Compound & Symmetry & System & experiment & Method & Remark & Surface energy [J/m2] \\
\hline
In$_5$P$_2$AsSb$_2$ & R3m, #160 & (11$\bar{2}$0) surface, 8.7 Å film & - & WC & doubtful: it includes the strain energy of another functional's geometry & 0.46 \\
Sc$_2$VN$_3$ & P$\bar{3}$m1, #164 & (10$\bar{1}$0) surface, 13.3 Å film & - & DFT-PBEsol & doubtful: it includes the strain energy of another functional's geometry & 2.54 \\
Ta$_3$Ge$_2$Si$_4$ & C2, #5 & (001) surface, 13.3 Å film & - & DFT-PBE & - & 1.97 \\
Cd5Se3Te2 & Imm2 & (100) surface, 6.8 Å film & - & DFT-PBE & - & 0.26 \\
FeCoNi & P2/m, #10 & (001) surface, 18.4 Å film & - & EAM (force field) & - & 1.58 \\
L11 PtAg & R$\bar{3}$m, #166 & (11$\bar{2}$0) surface, 8.3 Å film & - & DFT-PBEsol & - & 1.88 \\
α-quartz GeO$_2$ & - & (0001) surface, 5.8 Å film & - & DFT (LDA) & doubtful: it includes the strain energy of another functional's geometry & 1.88 \\
C14 Laves phase CaLi$_2$ & P6$_3$/mmc, #194 & (10$\bar{1}$0) surface, 15.9 Å film & - & DFT-PBEsol & - & 0.55 \\
WMo2 & P-3m1 & (0001) surface, 8.2 Å film & - & MACE-MPA-0 (machine-learned potential) & - & 3.33 \\
marcasite CrSb$_2$ & - & (001) surface, 7.9 Å film & - & DFT-PBE & doubtful: it includes the strain energy of another functional's geometry & 0.69 \\
Mg$_2$Zn & C2/m, #12 & (001) surface, 14.2 Å film & - & MACE-MPA-0 (machine-learned potential) & - & 0.68 \\
NiCu4 & C2/m & (001) surface, 16.3 Å film & - & DFT-PBE & - & 1.51 \\
MoP$_2$ & Cmc2$_1$, #36 & (010) surface, 5.6 Å film & - & DFT (r2SCAN) & - & 1.37 \\
AlIn$_5$As$_6$ & Cm, #8 & (010) surface, 6.4 Å film & - & DFT-PBE & doubtful: it includes the strain energy of another functional's geometry & 0.50 \\
WMo & P2$_1$/m, #11 & (001) surface, 15.4 Å film & - & DFT-PBEsol & - & 3.71 \\
C54 TiSi$_2$ & Fddd, #70 & (010) surface, 8.2 Å film & - & DFT (LDA) & doubtful: it includes the strain energy of another functional's geometry & 2.34 \\
vacancy-ordered double perovskite Cs$_2$HfCl$_6$ & - & (111) surface, 17.8 Å film & - & DFT-PBE & doubtful: it includes the strain energy of another functional's geometry & 0.03 \\
TiN & - & (001) surface, 10.5 Å film & - & WC & doubtful: it includes the strain energy of another functional's geometry & 1.61 \\
theta-TaN & P$\bar{6}$m2, #187 & (11$\bar{2}$0) surface, 13.3 Å film & - & r²SCAN+SOC & doubtful: it includes the strain energy of another functional's geometry & 3.47 \\
Al$_2$CTe & R3m, #160 & (11$\bar{2}$0) surface, 9.0 Å film & - & DFT-PBEsol & - & 0.54 \\
α-quartz SiO2 & P3221 & (0001) surface, 16.3 Å film & SiO2 (quartz, P3121): mean surface energy 0.78 J/m² (powder) & DFT (LDA) & doubtful: it includes the strain energy of another functional's geometry & 2.59 \\
B20 CoGe & P213 & (001) surface, 13.9 Å film & - & optB86b-vdW & doubtful: it includes the strain energy of another functional's geometry & 1.65 \\
corundum-type In2O3 & R-3c & (0001) surface, 9.7 Å film & - & SevenNet-0+D3(BJ) (machine-learned potential) & - & 1.27 \\
NiAs-type TiS & - & (10$\bar{1}$0) surface, 11.3 Å film & - & DFT-PBE & - & 1.03 \\